DFT results

Task: estimate the DFT (r2SCAN) result for the (10-10) CsMo2O8V surface (space group #164) (film thickness 14.7 Å).
Answer: conduction band minimum below the vacuum level 3.80 eV

Task: estimate the DFT-LDA result for the (100) surface of SrS3 (space group Aea2) (13.5 Å film).
Answer: conduction band minimum below the vacuum level 3.61 eV

Task: estimate the HSEsol result for the (110) surface of Rb2VF2Cl4 (space group C2/m) (11.2 Å film).
Answer: conduction band minimum below the vacuum level 4.53 eV

Q: What does DFT-LDA give for the (100) Al2As6Ga3In surface (space group #5) (film thickness 18.2 Å)?
A: The conduction band minimum below the vacuum level is 4.35 eV.

Q: What does DFT (PBEsol) give for the (010) surface of ScIn4N5 (space group Cm) (7.0 Å film)?
A: The conduction band minimum below the vacuum level is 4.11 eV.

Task: estimate the MS2 result for the (100) ordered Cs0.5Li0.5Cl surface (space group #129) (film thickness 12.1 Å).
Answer: conduction band minimum below the vacuum level 0.98 eV

Q: What does DFT (r2SCAN) give for a two-dimensional crystal of ordered Hf0.5Zr0.25Ti0.25Se2 (space group #10) (2-layer)?
A: The conduction band minimum below the vacuum level is 5.35 eV.

Task: estimate the HISS+SOC result for the (010) surface of LaBiO3 (space group P21/c) (9.5 Å film).
Answer: conduction band minimum below the vacuum level 1.90 eV

Q: What does hybrid DFT (HSE06) give for the (100) ordered Cd0.2Zn0.8Se0.8Te0.2 surface (space group #119) (film thickness 6.2 Å)?
A: The conduction band minimum below the vacuum level is 3.51 eV.

Task: estimate the DFT (PBEsol) result for the (001) O3Rb surface (space group #14) (film thickness 3.7 Å).
Answer: conduction band minimum below the vacuum level 3.74 eV

Q: What does rVV10 give for a two-dimensional crystal of I4InLiO12 (space group #2) (1 ML)?
A: The conduction band minimum below the vacuum level is 4.11 eV.

Task: estimate the hybrid DFT (HSE06) result for the (11-20) ordered Ga0.6Al0.4P0.2Sb0.8 surface (space group #160) (film thickness 8.5 Å).
Answer: conduction band minimum below the vacuum level 3.85 eV

Task: estimate the hybrid DFT (HSE06) result for the (100) Li2S4SiZn surface (space group #82) (film thickness 5.5 Å).
Answer: conduction band minimum below the vacuum level 2.61 eV

Task: estimate the HISS+SOC result for the (010) surface of BiAs3Se6 (space group P21/m) (3.8 Å film).
Answer: conduction band minimum below the vacuum level 3.84 eV

Q: What does r2SCAN+D3(BJ)-ATM give for the (010) Ag2AuF6Ga surface (space group #12) (film thickness 12.8 Å)?
A: The conduction band minimum below the vacuum level is 4.73 eV.

Task: estimate the DFT (PBEsol) result for the (100) As2BaMg2 surface (space group #139) (film thickness 8.6 Å).
Answer: conduction band minimum below the vacuum level 3.44 eV